- CuNb₁₂Sn₃ [#47]: r2SCAN meta-GGA absorption cross section per particle volume (C_abs/V) for a small sphere immersed in water, 400 to 700 nm 12 μm²/μm³, absorption cross section per particle volume (C_abs/V) for a small sphere immersed in water, 700 to 1350 nm 4.0 μm²/μm³
- As₂HfS₂Zr [#44]: r2SCAN meta-GGA imaginary part of the dielectric constant due to interband transitions at 3 eV 13, imaginary part of the dielectric constant due to interband transitions at 5 eV 11